DFT (PBEsol) run on HfZrTiSiO8 [P2], -2% biaxial strain in the (100) plane finished: strain energy = 6.975 meV atom⁻¹, ⟨σ_∥⟩ (tension positive) = -4.517 GPa